Computed values

- rock-salt lead telluride, point defect Re_Pb, with 12.5% rhenium: TASK total magnetic moment per cell 0.934 μB, largest single-site spin moment (m_max) 0.900 μB
- rock-salt cadmium sulfide (Fm-3m), substitutional vanadium on the Cd site, with 6.25% vanadium: PBEsol (remark: doubtful: the moment doesn't fit the electron count, so bands are partly filled on this k-mesh) total magnetic moment per cell 2.778 μB, largest single-site spin moment (m_max) 2.305 μB
- ordered PbSe0.75Te0.25 (P4/mmm), point defect Bi_Te, sublattice concentration 1/4: MS1 (remark: doubtful: the moment doesn't fit the electron count, so bands are partly filled on this k-mesh) total magnetic moment per cell 0.557 μB, largest single-site spin moment (m_max) 0.089 μB
- Au3Pt12V (P4/mmm), neutral point defect v_Au (site 2 of 2), cell size N_atoms = 32: PBEsol (remark: doubtful) total magnetic moment per cell 0.225 μB
- Bi2CaO6Zr (R3), point defect Sn_Bi (site 2 of 2), sublattice concentration 1/8: SOGGA total magnetic moment per cell 0.998 μB, largest single-site spin moment (m_max) 0.323 μB
- Cd9Se8Sn (R3m), two widely spaced dopants: r2SCAN+D3(BJ)-ATM total magnetic moment per cell 4 μB, largest single-site spin moment (m_max) 0.463 μB
- zinc metasilicate ilmenite, point defect W_Si, sublattice concentration 1/8: r2SCAN+D3(BJ)-ATM total magnetic moment per cell 2 μB
- IGZO (R3m), point defect Cr_In, sublattice concentration 1/4: PBEsol total magnetic moment per cell 3 μB, largest single-site spin moment (m_max) 2.577 μB
- MgMnVP2O8F2 (P-1), neutral O vacancy (site 3 of 4), 30-atom cell: r2SCAN+rVV10 total magnetic moment per cell 12 μB, largest single-site spin moment (m_max) 3.903 μB
- AlH6LiRb2 (P-3m1), neutral point defect V_Li, cell size N_atoms = 60: r2SCAN+D3(BJ)-ATM total magnetic moment per cell 1 μB, largest single-site spin moment (m_max) 0.061 μB
- selenium monosulfide (P2_12_12_1), point defect N_S (site 2 of 2), sublattice concentration 1/16: TM total magnetic moment per cell 1 μB, largest single-site spin moment (m_max) 0.265 μB
- potassium hexachloromanganate(II) (Im-3m), point defect I_Cl, sublattice concentration 1/18: r2SCAN+rVV10 total magnetic moment per cell 15 μB, largest single-site spin moment (m_max) 4.553 μB
- rhombohedral aluminum carbide (R-3m), point defect Ag_Al (site 1 of 2), sublattice concentration 1/16: LAK (remark: doubtful: the moment doesn't fit the electron count, so bands are partly filled on this k-mesh) total magnetic moment per cell 0.636 μB, largest single-site spin moment (m_max) 0.121 μB
- Co3CuMg2O8 (R3m), neutral point defect Cu_Mg (4-fold site), cell size N_atoms = 28: MS0 total magnetic moment per cell 5 μB, largest single-site spin moment (m_max) 0.765 μB
- L12 CrPd3, point defect Co_Cr, sublattice concentration 1/8: r2SCAN (remark: doubtful) total magnetic moment per cell 0.366 μB
- tetragonal strontium titanate (I4/mcm), substitutional vanadium on the Sr site, sublattice concentration 1/8: r2SCAN total magnetic moment per cell 3 μB